First-principles data

gaseous ZnCl(hfac), name: chloro(hexafluoroacetylacetonato)zinc; ωB97M-V//ωB97X-D3(BJ) (remark: not checked against measurements); vertical ionisation energy (VIE) 10.49 eV; IE_ad 10.00 eV; EA (vertical) 1.70 eV; adiabatic electron affinity (EA_a) 2.24 eV; first VDE of the corresponding monoanion 2.70 eV
gaseous SiHClI, name: chloroiodosilyl radical; B2GP-PLYP-D3(BJ)//ωB97X-D3(BJ) (remark: not checked against measurements); vertical ionisation energy (VIE) 8.46 eV; EA (vertical) 1.60 eV; adiabatic electron affinity (EA_a) 2.50 eV; first VDE of the corresponding monoanion 3.12 eV
gaseous BH2(NCO), name: (isocyanato)borane; r2SCAN-D4//ωB97X-D3(BJ) (remark: not checked against measurements); vertical ionisation energy (VIE) 10.66 eV; IE_ad 10.28 eV; adiabatic electron affinity (EA_a) 0.46 eV; first VDE of the corresponding monoanion 0.54 eV
gaseous SnCl2(NEtMe), name: dichloro(ethylmethylamido)tin; r2SCAN-D4//ωB97X-D3(BJ) (remark: not checked against measurements); vertical ionisation energy (VIE) 8.59 eV; EA (vertical) 2.30 eV; adiabatic electron affinity (EA_a) 2.87 eV; first VDE of the corresponding monoanion 3.44 eV
gaseous SnF4(thf), name: tetrafluoro(tetrahydrofuran)tin; r2SCAN-D4//ωB97X-D3(BJ) (remark: not checked against measurements); vertical ionisation energy (VIE) 10.90 eV; adiabatic ionization energy (AIE) with the cation as a loose complex of fragments 9.75 eV; EA (vertical) 0.41 eV; adiabatic EA with the anion optimized to a complex of weakly interacting fragments 1.81 eV; anion VDE (anion is a weakly bound complex of fragments) 4.03 eV
gaseous Ge(OH)2, name: dihydroxogermanium; B2GP-PLYP-D3(BJ)//ωB97X-D3(BJ) (remark: not checked against measurements); vertical ionisation energy (VIE) 10.26 eV; IE_ad 9.68 eV; adiabatic electron affinity (EA_a) 0.04 eV; first VDE of the corresponding monoanion 0.49 eV
gaseous TiF2(OH)2, name: difluorodihydroxotitanium; r2SCAN-D4//ωB97X-D3(BJ) (remark: not checked against measurements); vertical ionisation energy (VIE) 11.90 eV; IE_ad 11.26 eV; EA (vertical) 0.11 eV; adiabatic electron affinity (EA_a) 0.54 eV; first VDE of the corresponding monoanion 1.35 eV
gaseous Fe(CO)2, name: dicarbonyliron; B2GP-PLYP-D3(BJ)//ωB97X-D3(BJ) (remark: not checked against measurements; spin-contaminated); vertical ionisation energy (VIE) 6.94 eV